Calculated properties

- Me-amd* + SiCl* formation from SiClN(C(CH3)(NCH3))(CH3)* on (110)-oriented, Ru/Si-terminated RuSi in its CsCl-type phase, Me-amd: N,N'-dimethylacetamidinate: rev-vdW-DF2 transition-state N–Si bond length for the bond being broken 2.70 Å, TS imaginary mode frequency with a frozen slab (absolute value) 65 cm^-1, q_ads(TS), net Bader charge -0.27 e, ZPE(TS) − ZPE(reactant state) -0.02 eV
- bond scission of adsorbed SiH2N(CH3)2 that gives N(CH3)2* and SiH2* on the Si-terminated (10-12) surface of NbSi2: rev-vdW-DF2 (remark: the barrier may be too low, as DFT didn't follow the whole path) transition-state N–Si bond length for the bond being broken 2.92 Å, TS imaginary mode frequency with a frozen slab (absolute value) 35 cm^-1, q_ads(TS), net Bader charge -0.93 e, ZPE(TS) − ZPE(reactant state) -0.08 eV
- reaction SiN(C(CH3)(NCH3))(CH3)* → Me-amd* + Si* on Sc/Si-terminated ScSi(010) (axes c < a < b), Me-amd: N,N'-dimethylacetamidinate: rev-vdW-DF2 (remark: the program warned about an electronic state) transition-state N–Si bond length for the bond being broken 2.36 Å, TS imaginary mode frequency with a frozen slab (absolute value) 151 cm^-1, q_ads(TS), net Bader charge -1.18 e, ZPE(TS) − ZPE(reactant state) -0.03 eV
- SiCl3N(CH3)2(ads) → N(CH3)2(ads) + SiCl3(ads) on δ-Ni2Si(100) with Ni termination, axes b < a < c: rev-vdW-DF2 (remark: DFT didn't follow the whole path) transition-state N–Si bond length for the bond being broken 2.39 Å, TS imaginary mode frequency with a frozen slab (absolute value) 252 cm^-1, q_ads(TS), net Bader charge -0.41 e, ZPE(TS) − ZPE(reactant state) -0.09 eV
- surface reaction SiN(ads) → N(ads) + Si(ads) on Ir(111): rev-vdW-DF2 transition-state N–Si bond length for the bond being broken 2.28 Å, TS imaginary mode frequency with a frozen slab (absolute value) 154 cm^-1, q_ads(TS), net Bader charge 0.12 e, ZPE(TS) − ZPE(reactant state) -0.01 eV
- the reaction SiN(CH3)2* + H* → HN(CH3)2* + Si* on Si-terminated TiSi(210) (axes b < c < a): rev-vdW-DF2 (remark: the saddle is only one stage's, and another may be higher; DFT didn't follow the whole path) transition-state N–Si bond length for the bond being broken 1.98 Å, length of the forming N-H bond in the transition state 1.29 Å, TS imaginary mode frequency with a frozen slab (absolute value) 894 cm^-1, q_ads(TS), net Bader charge -0.20 e, ZPE(TS) − ZPE(reactant state) -0.02 eV
- bond scission of adsorbed SiFN(CH3)2 that gives N(CH3)2* and SiF* on the Si-terminated (111) surface of NiSi2: rev-vdW-DF2 transition-state N–Si bond length for the bond being broken 2.76 Å, TS imaginary mode frequency with a frozen slab (absolute value) 101 cm^-1, q_ads(TS), net Bader charge -0.62 e, ZPE(TS) − ZPE(reactant state) -0.06 eV
- the reaction SiN(CH3)2* → N(CH3)2* + Si* on Si-terminated Mo5Si3(110): rev-vdW-DF2 transition-state N–Si bond length for the bond being broken 2.24 Å, TS imaginary mode frequency with a frozen slab (absolute value) 258 cm^-1, q_ads(TS), net Bader charge -0.09 e, ZPE(TS) − ZPE(reactant state) -0.03 eV
- the reaction SiH3N(CH3)2* → N(CH3)2* + SiH3* on Si-terminated hexagonal MoSi2(10-11): rev-vdW-DF2 transition-state N–Si bond length for the bond being broken 2.00 Å, TS imaginary mode frequency with a frozen slab (absolute value) 218 cm^-1, q_ads(TS), net Bader charge -0.25 e, ZPE(TS) − ZPE(reactant state) -0.02 eV
- surface reaction SiI2N(C(CH3)(NCH3))(CH3)(ads) → Me-amd(ads) + SiI2(ads) on IrSi(011) (Si termination, b < a < c), Me-amd: N,N'-dimethylacetamidinate: rev-vdW-DF2 transition-state N–Si bond length for the bond being broken 2.12 Å, TS imaginary mode frequency with a frozen slab (absolute value) 30 cm^-1, q_ads(TS), net Bader charge -0.10 e, ZPE(TS) − ZPE(reactant state) -0.01 eV
- decomposition of adsorbed SiN to N and Si adatoms over aluminum-terminated gamma-TiAl(110): rev-vdW-DF2 transition-state N–Si bond length for the bond being broken 2.59 Å, TS imaginary mode frequency with a frozen slab (absolute value) 150 cm^-1, q_ads(TS), net Bader charge -3.19 e, ZPE(TS) − ZPE(reactant state) -0.02 eV
- the reaction SiN(CH3)2* → N(CH3)2* + Si* on Si-terminated MnP-type RhSi(011) (axes b < a < c): rev-vdW-DF2 transition-state N–Si bond length for the bond being broken 2.41 Å, TS imaginary mode frequency with a frozen slab (absolute value) 72 cm^-1, q_ads(TS), net Bader charge -0.09 e, ZPE(TS) − ZPE(reactant state) -0.02 eV
- the reaction SiH2N(CH3)2* → N(CH3)2* + SiH2* on Ni/Si-terminated NiSi(111): rev-vdW-DF2 transition-state N–Si bond length for the bond being broken 2.69 Å, TS imaginary mode frequency with a frozen slab (absolute value) 125 cm^-1, q_ads(TS), net Bader charge -0.49 e, ZPE(TS) − ZPE(reactant state) -0.07 eV
- reaction SiCl3N(CH3)2* → N(CH3)2* + SiCl3* on Si-terminated PtSi(011) (axes b < a < c): rev-vdW-DF2 transition-state N–Si bond length for the bond being broken 1.98 Å, TS imaginary mode frequency with a frozen slab (absolute value) 80 cm^-1, q_ads(TS), net Bader charge -0.34 e, ZPE(TS) − ZPE(reactant state) -0.02 eV